- Ba2SrScO6 (Fm-3m): optB88-vdW density of states within about 0.2 eV of the Fermi level 1.661 states/eV per atom
- Ir5Ni2 (I4/mmm, tetragonal), under 2 GPa pressure: optPBE-vdW density of states within about 0.2 eV of the Fermi level 1.139 states/eV per atom